Simulation summary

Within r²SCAN on r²SCAN+rVV10 geometries, a surface Mo atom (bonded to O and 10 Mo, and to C of the adsorbate; 1.1 Å below the adsorbate-free surface's top heavy atom; one of 2 alike) beside the adsorbed product of the step InMe3 → InMe2* + Me* on Mo(110) with half a monolayer of O adsorbed at three-fold hollows in a (2×1) pattern (coverage 0.89 per nm²) (remark: the product may have lower forms) is found to have a Bader charge of Mo (ground state) of 0.45 e and a Bader charge of Mo (with the core hole, counting its charge) of 0.01 e.
Within r²SCAN on r²SCAN+rVV10 geometries, a Mo atom (bonded to O and 4 Cl) of intact adsorbed MoOCl4 on H-terminated Si(100)-(2×1) (one H per dimer atom) (coverage 0.85 per nm²) (remark: partly dissociated, with a bond stretched by over 18%; at best metastable, as a reacted form is lower; a bond of the surface opens) is found to have a Bader charge of Mo (ground state) of 1.91 e and a local spin moment of Mo (ground state) of 1.60 μB.
Cleavage along a (111) plane doped with Mo at Rh sites in cubic Rh (metallic rhodium) (space group #225) (4.0 Mo per nm² or 1 per 4 primitive cells of the plane, neutral cell, cut between atomic planes 2.19 Å apart, with Mo on the relaxed surface after cleaving) was studied in r²SCAN (remark: r2SCAN probably overstates the clean faces' magnetism), where its Bader charge of Mo equals 0.90 e, its shortest Mo-Rh distance equals 2.578 Å and its height of Mo above the outermost host atom equals -0.09 Å.
Within r²SCAN, a W–C defect pair (WMo–CS) in molybdenite (molybdenum(IV) sulfide) (space group #194) (2H polytype, at the measured lattice, charge 0, atom: Mo with 1 C at 2.02 Å and 5 S at 2.41 to 2.44 Å, 2.0 Å from the defect) is found to have a Bader charge of Mo (ground state) of 1.32 e and a change in the Bader charge of Mo (from the perfect crystal) of 0.06 e.
Mo diffusion by exchange with a vacancy in trigonal Ni2Al3 intermetallic (space group #164) (on Al's site, paired with a vacancy of Al) was studied in r²SCAN, where its Bader charge of Mo (at the transition state) equals 0.56 e, its magnetic moment of Mo (at the transition state) equals 1.59 μB, its relaxation volume (at the transition state) equals -3.4 Å³ and its shortest Mo-Ni distance (at the transition state) equals 2.32 Å.
Within r²SCAN, Mo interstitial in a-AlN (charge +2, mean over cells' lowest sites) (remark: a learned potential made the glass) is found to have a Bader charge of Mo of 0.72 e and a net spin moment of 1.3 μB.
Within r²SCAN, an extra Mo atom in borophosphosilicate glass with three B and two P to 14 Si (charge +1, mean over cells) (remark: the glass is a bond-switching model) is found to have a Bader charge of Mo (at the start of migration) of 1.52 e, a net spin moment (at the start of migration) of 3 μB, a distance from Mo to its nearest atom (at the start of migration) of 1.90 Å and a strain energy of the glass (at the start of migration) of 5.61 eV.
Mo interstitial in a-ZnSnO3 (charge +5, mean over cells) was studied in r²SCAN (remark: a learned potential made the glass; charge or spin leaves the guest in some cells; a saddle is unconfirmed), where its Bader charge of Mo (at the transition state of migration) equals 2.74 e, its net spin moment (at the transition state of migration) equals 1 μB, its distance from Mo to its nearest atom (at the transition state of migration) equals 1.75 Å and its strain energy of the glass (at the transition state of migration) equals 17.54 eV.
Within r²SCAN on r²SCAN+rVV10 geometries, a Mo atom (in F5Mo; bonded to 5 F, and to O of the surface) of reacted MoF6 (split into F5MoO (with O from the slab, on La) and F (on La)) on pristine (0001) facet of hexagonal-phase La2O3 (coverage 0.83 per nm²) (remark: other products may be lower; a little less sure, as it converged slowly) is found to have a Bader charge of Mo (with the core hole, counting its charge) of 2.62 e and an adsorbate's gain of Bader electrons with the core hole (which overstates the charge transfer) of 1.14.
Within r²SCAN, Mo interstitial in a-Na2Si2O5 (charge 0, mean over cells) (remark: a learned potential made the glass; a saddle is unconfirmed) is found to have a Bader charge of Mo (at the transition state of migration) of 1.00 e, a net spin moment (at the transition state of migration) of 2 μB, a distance from Mo to its nearest atom (at the transition state of migration) of 1.92 Å and a strain energy of the glass (at the transition state of migration) of 9.13 eV.
Within r²SCAN, an interstitial Mo atom in normal-density a-SiO2 generated by bond switching (charge 0, mean over cells) (remark: the glass is a bond-switching model) is found to have a Bader charge of Mo (at the transition state of migration) of 0.82 e, a net spin moment (at the transition state of migration) of 4 μB, a distance from Mo to its nearest atom (at the transition state of migration) of 2.15 Å and a strain energy of the glass (at the transition state of migration) of 5.48 eV.
Within r²SCAN, Mo diffusion by exchange with a vacancy in cubic ZrC (zirconium monocarbide) (space group #225) (on Zr's site, paired with a vacancy of Zr) is found to have a Bader charge of Mo (at the transition state) of 1.44 e, a magnetic moment of Mo (at the transition state) of 0 μB, a relaxation volume (at the transition state) of 5.9 Å³ and a shortest Mo-C distance (at the transition state) of 1.93 Å.